barium tetragermanate-type BaSi4O9 in P321 by r²SCAN, of the electrons alone, at long wavelengths → refractive index 1.692, birefringence 0.037
SrCuF4 in I4/mcm by HSE06, of the electrons alone, at long wavelengths → refractive index 1.489, birefringence 0.023
G-La2Si2O7 by r²SCAN, of the electrons alone, at long wavelengths → refractive index 1.796, birefringence 0.007; vs observed: La2Si2O7 (phase not stated): refractive index = 1.762 (at 589 nm, greatest principal value)
BiTaO4 in P-1 by r²SCAN, of the electrons alone, at long wavelengths → refractive index 2.368, birefringence 0.110